{"formula": "MoWCrPdN", "sg": "Pmmm", "xc": "DFT-PBEsol", "volume per atom [Å³/atom]": 12.6}
{"formula": "CsSnF₂Br", "sg": "Cm", "case": "(010) surface, 7.1 Å thick film", "xc": "BEEF-vdW", "remark": "doubtful: it includes the strain energy of another functional's geometry", "surface energy γ [J m⁻²]": 0.15}
{"formula": "SrP3", "sg": "C2/m", "xc": "DFT-PBEsol", "589 nm reflectivity [%]": 40.15, "589 nm refractive index": 4.111, "589 nm extinction coefficient": 1.162, "193 nm refractive index": 1.716, "193 nm extinction coefficient": 2.475}
{"formula": "Ti₃Cu₂O", "sg": "P4₁32", "case": "neutral O self-interstitial (Oᵢ), 24-atom cell, μi = μi(pure element)", "xc": "SCAN", "remark": "doubtful: it includes the strain energy of another functional's geometry", "E_f [eV]": -3.44}